Within HSE06 ΔSCF on r2SCAN+rVV10 geometries, a surface Ga atom (bonded to 5 O; 4.3 Å below the adsorbate-free surface's top heavy atom) beside intact adsorbed SiF4 on amorphous InGaZnO4 surface with OH at an areal density of 6.9 nm⁻² (0.86 nm⁻² coverage) (remark: its lab check passed, but had no case like this; one small patch, and a learned potential made the glass; the surface is metastable, as it has a lower form; its calibration, in a metal, may not carry over; a bond of the surface opens) is found to have a BE(Ga 2p3/2) relative to E_vac of the surface prior to adsorption (single-line experimental calibration) of 1122.09 eV.